A neutral V(Ru) center in LiSc2RuO6 (P2_1/c) (supercell of 40 atoms) was studied in PBEsol (remark: not the ground state), where its net spin moment of the cell equals 4 μB and its largest spin moment on one atom equals 0.973 μB.
Within HSE06, a Nb(Mo) center in tetragonal MoGe2 (site fraction 1/9) is found to have a density of states within about 0.4 eV of the Fermi level of 0.184 states/eV per atom.